First-principles data

Formula & Space group & Method & Mean atomic volume [Å3/atom] \\
\hline
trigonal HfMoN$_2$ & P$\bar{3}$m1 & DFT-r2SCAN & 11 \\